Ti2TaNi (P4/mmm) / rVV10 / atomic volume: 15.9 Å³ per atom